{"compound": "LaGa2", "space_group": "Cmmm", "system": "under -2.4% of biaxial strain in the (11-20) plane", "method": "DFT-r2SCAN", "DOS near E_F (about ±0.4 eV) [states/eV per atom]": 0.508}